First-principles data

Calculations on polar orthorhombic (Pca21) ZrO2 with Gd on 6.25% of the cation sites and compensating vacancies on 1.56% of the O sites (film constrained in plane to the (111) net of the polar phase, biaxially strained by +2%, own lowest-energy orientation, alloy modeled by one Zr30Gd2O63 SQS) with r2SCAN+rVV10 yield a CN_eff(Gd) of 6.9, an average bond length of Gd of 2.337 Å, a CN_eff(Zr) of 6.5, an average bond length of Zr of 2.151 Å, a CN_eff(O) of 3.3 and an average bond length of O of 2.158 Å.
Calculations on polar orthorhombic (Pca21) Hf0.5Zr0.5O2 with Gd on 6.25% of the cation sites and compensating vacancies on 1.56% of the O sites ((111)-oriented film at 0% biaxial strain, single Hf15Zr15Gd2O63 special quasirandom structure) with r2SCAN+rVV10 yield a CN_eff(Gd) of 6.4, an average bond length of Gd of 2.294 Å, a CN_eff(Hf) of 6.7, an average bond length of Hf of 2.132 Å, a CN_eff(Zr) of 6.6 and an average bond length of Zr of 2.142 Å.